DFT results

PBEsol run on Sn3Ge2Si2 in P1, No. 1, As_Si (next to 3 Ge and 1 Si), substituted fraction x = 1/8 (remark: doubtful) finished: substitutional energy = 0.23 eV
PET-OMat-S (machine-learned potential) run on CaAu2In in P6_3/mmc, No. 194, Sn_In, substituted fraction x = 1/8 finished: substitutional energy = 0.08 eV
PET-OMat-S (machine-learned potential) run on NiAs-type titanium monosulfide, Cr_Ti, substituted fraction x = 1/18 finished: substitutional energy = 2.11 eV
HSE06 run on MgP2 in Pna21, Se substituting for P (site 2 of 2), 1 in 16 finished: substitutional energy = 0.79 eV
r2SCAN run on AuCuSn2 in P-1, Pt substituting for Au (site 1 of 2), 1 in 6 finished: substitutional energy = -1.00 eV
MS-PBEl run on Pt3NiAl5 in P3m1, No. 156, Ga_Al (site 4 of 5), substituted fraction x = 1/20 (remark: doubtful: it includes the strain energy of another functional's geometry) finished: substitutional energy = 0.46 eV
PBEsol run on LiTl2SbCl6 in C2/m, No. 12, Ti_Sb, substituted fraction x = 1/4 finished: substitutional energy = -2.96 eV
LDA run on HfNi2Si2 in I4/mmm, Pb substituting for Hf, 1 in 5 (remark: doubtful: it includes the strain energy of another functional's geometry) finished: substitutional energy = 4.42 eV
HSE06 run on InGa5As4Sb2 in Pmm2, No. 25, Zn_Ga (site 3 of 5), substituted fraction x = 1/10 (remark: doubtful: it includes the strain energy of another functional's geometry) finished: substitutional energy = 0.59 eV
r2SCAN run on ordered RuCl2.5Br0.5 in Amm2, No. 38, Te_Cl (site 1 of 3), substituted fraction x = 1/20 (remark: doubtful: it includes the strain energy of another functional's geometry) finished: substitutional energy = 1.07 eV
MACE-MPA-0+D3(BJ) (machine-learned potential) run on Hg3ZnS2Se2 in Pmm2, I substituting for S (next to 4 Hg), 1 in 8 finished: substitutional energy = -0.24 eV
r2SCAN run on Sr3V2O8 in R-3m, Ce substituting for Sr (6-fold site), 1 in 6 (remark: doubtful: the cell isn't fully relaxed) finished: substitutional energy = 0.25 eV